- sapphire (aluminum oxide), yttrium-for-aluminum substitution adjacent to an oxygen vacancy, net spin moment: 1 μB for charge +1, 0 μB for charge 0: DD-r2SCAN (remark: such values missed their lab check) photoluminescence linewidth at 0 K for recombination of a conduction-band electron with the defect in charge state +1 0.76 eV, 0 K emission peak width (FWHM) for capture of a VBM hole by the 0 charge state 0.78 eV
- Mo (molybdenum) in #229, (100) cleavage through a layer of interstitial H, Γ_H = 5.03 nm⁻² (1 per 2 primitive 2D cells), cell charge q = 0, cut between atomic planes spaced by 1.58 Å, post-cleavage state with H on the geometry-optimized surface: r²SCAN (remark: r2SCAN probably overstates the clean faces' magnetism) partial charge on hydrogen from Bader analysis -0.47 e, minimum H-Mo distance 1.911 Å, signed perpendicular distance Δz of H above the outermost atom of the host 1.43 Å
- aqueous-phase Si–Br bond breaking by F⁻ attack on a SiH₂(SiH₃)–Br cluster representing silicon after halogen etching, 3 additional explicit water molecules, 1 M etchant, associative mechanism: ωB97M-V/C-PCM//B3LYP-D4 (remark: this method missed its lab check; no saddle was found, so a constrained structure stands in for it) ΔG of TS2 vs. separated reactants (Si–Br cleavage, 25 °C) -52.2 kJ mol⁻¹
- α-quartz silica, gallium-for-silicon substitution adjacent to a germanium-for-silicon substitution, charge 0, spin 1/2, about C1 symmetry, nucleus: Ge with 4 O at 1.71 to 1.81 Å, part of the defect, 1.81 Å from the atom with the most spin: DD-PBE0 on HSE06 geometries (remark: HSE06, which gave the structure, may spread the hole too far; the isotropic part lacks core polarization) isotropic hyperfine coupling A_iso of the ⁷³Ge nucleus 17.8 MHz, anisotropic ⁷³Ge hyperfine coupling constant b (A∥ = a + 2b) 0.52 MHz
- Pca2_1 ZrO₂ (111) slab in vacuum (6 cation layers), P along c, +P face capped with 1 OH⁻ and −P face with 1 H⁺, 2 Y substituting Zr plus 1 O vacancy per 46 Å² cell, dopants at the film center: r2SCAN+rVV10 (remark: not checked against measurements) energy of solution of cubic bixbyite Y₂O₃ with formation of monoclinic ZrO₂ 0.237 eV per Y
- cluster of 5 silver atoms on an octahedrally coordinated (1T) SnS₂ monolayer, energetically preferred 3D or upright adsorption geometry: r2SCAN+rVV10 minimum Ag–Ag distance within the cluster 2.71 Å, shortest bond length to surface S 2.49 Å, cluster charge by Bader (QTAIM) partitioning 1.12 e, Hirshfeld net spin population N↑ − N↓ of the cluster 0.0 μ_B, cluster–substrate binding energy excluding the relaxation of the detached cluster (positive = bound) 3.99 eV
- first transition state in the aqueous oxidation of the Ge-Ge bond of Ge(OH)F2-GeH3 (a cluster model of germanium) by HO2⁻, 3 further explicit waters, etchant at 1 mol/L, multistep oxidation; at this point: Ge-O forms and Ge-Ge breaks: B3LYP-D4/C-PCM r(Ge–Ge_leaving) 2.450 Å, magnitude of the imaginary frequency ν‡ 48 cm-1
- fluorinated m-ZrO₂(1̄11) with 18.0 F/nm², reaction Zr(NH3)* + NH3(g) → Zr(NH3)2* at a top Zr atom (originally bonded to 6 F; already out on the surface, 6.4 Å from its lattice site), reconstructed surface, 1.33 nm² cell: RPBE//r2SCAN+rVV10 (remark: not checked against measurements; includes a rearrangement of the surface; the last uptake includes an O atom's return to its site; the surface has many rebuilt forms, and lower ones may exist; the surface is metastable, as it has a lower form) reaction energy of ligand uptake -1.57 eV
- MgO in Fm-3m, Tc on Mg's site, net spin 2 μB at charge +1 and 1 μB at charge 0: HSE06 (remark: such energies were too low in their lab check) Eem for electron capture at q = +1 (vertical, if radiative) 1.23 eV, vertical photoionisation energy for electron release from charge state 0 3.63 eV, vertical transition energy for radiative hole capture, initial charge state 0 2.91 eV, vertical hole photoionization energy of the defect in charge state +1 5.31 eV
- a-InGaZnO (In:Ga:Zn = 3:1:1), O atom (bonded to 3 In and 1 Ga; 3.02 Å from the defect) at interstitial H (charge -1; as a hydroxyl; nearest metals Ga at 2.5 Å, In at 2.7 Å, Ga at 2.7 Å, In at 2.9 Å and Ga at 3.1 Å): HSE06 on r2SCAN geometries (remark: such values missed their lab check; a learned potential made the glass; it may ionize in a larger cell; metals trap two of the electrons, and in HSE06 such forms are almost never as stable as charge +1; includes a lasting rearrangement of the glass) ¹⁷O C_Q 2.80 MHz
- amorphous In-Ga-O with In:Ga = 2:1, Ga atom (bonded to 5 O; 3.35 Å from the defect) at an O vacancy (charge +2; the missing O was bonded to 3 In; nearest metals In at 2.3 Å, In at 2.6 Å, Ga at 2.9 Å, In at 3.3 Å and Ga at 3.4 Å): r²SCAN (remark: such values missed their lab check; a learned potential made the glass; the sign means little, as η is near 1) nuclear quadrupole coupling constant C_Q of ⁷¹Ga -12.1 MHz, electric field gradient asymmetry parameter 0.90
- Hf₀.₅Zr₀.₅O₂:(Sc,W) in the polar Pca2₁ phase, on 6.25% and 3.12% of cation sites respectively, cell relaxed to zero stress, single Zr₁₅Hf₁₄Sc₂WO₆₄ SQS, lowest-energy polarization inversion path found with no imposed uniformity, 32 f.u.: PBEsol (remark: not checked against measurements) activation barrier for ferroelectric switching 43.7 meV per formula unit
- bare (110)-oriented tantalum surface, C atom (in C5MoO5; bonded to O and Mo, and to 3 Ta of the surface; one of 3 alike) of the adsorbed product of the step Mo(CO)6 → Mo(CO)5* + CO*, at a coverage of 0.81/nm²: r2SCAN on r2SCAN+rVV10 geometries (remark: the product may have lower forms) Bader atomic charge q(C) in the electronic ground state -0.49 e, final-state Bader charge of C, including the core-hole charge -0.85 e, increase in the adsorbate's Bader electron population with the core hole (an overestimate of the charge transfer) 0.98, max–min spread in initial-state C 1s chemical shifts among like atoms 0.12 eV
- ferroelectric orthorhombic hafnia, tantalum-for-hafnium substitution adjacent to an yttrium-for-hafnium substitution, charge +1, spin 1/2, about C1 symmetry, nucleus: Hf with 7 O at 2.05 to 2.21 Å, 2.15 Å from the atom with the most spin: DD-PBE0 on HSE06 geometries (remark: the electron may be partly the host's own; the isotropic part lacks core polarization) isotropic component of the ¹⁷⁷Hf hyperfine tensor -20.0 MHz, dipolar ¹⁷⁷Hf hyperfine coupling constant T (A∥ = a_iso + 2T) 0.67 MHz
- a-InGaZnO (In:Ga:Zn = 3:2:1), O atom (bonded to 2 In and 2 Zn; to 3 In and 2 Zn without the defect; 2.54 Å from the defect) at an O vacancy holding one H (charge +1; as H on metal; the missing O was bonded to 1 In, 1 Ga and 1 Zn; nearest metals Ga at 1.8 Å, Zn at 1.9 Å, In at 2.3 Å, Ga at 3.2 Å and Ga at 3.5 Å): LAK on r2SCAN geometries (remark: such values missed their lab check; a learned potential made the glass) ¹⁷O C_Q -1.52 MHz
- 4H-SiC in P63mc, Sc on Si's site next to interstitial C, on the quasi-cubic site of Si, net spin 0 μB at charge +1 and 1 μB at charge 0: HSE06 + one-dimensional multiphonon theory (remark: from an extrapolated curve; such values missed their lab check badly, and real capture can be far faster) direct multiphonon-emission cross section for valence-band hole capture at room temperature, q = 0 5.9e-18 cm², direct multiphonon-emission cross section for valence-band hole capture at 150 K, q = 0 4e-18 cm², direct multiphonon-emission cross section for valence-band hole capture at 450 K, q = 0 1.1e-17 cm², hole capture coefficient Cp at room temperature by direct multiphonon capture, initial charge state 0 5.4e-11 cm³/s, Ea of the hole-capture cross-section σp(T) around 300 K (initial charge state q = 0) 0.03 eV